{"compound": "M-phase (P21/c) ZrO2 (001) film with 4 layers of metal ions and vacuum on both sides", "system": "bare", "method": "r2SCAN+rVV10", "remark": "not checked against measurements", "surface stress along the cell's 5.13 Å edge (positive if tensile) [N/m]": 2.71, "surface stress perpendicular to the cell's 5.13 Å edge (positive if tensile) [N/m]": 4.06, "magnitude of the shear surface stress along the cell's 5.13 Å edge [N/m]": 5.30}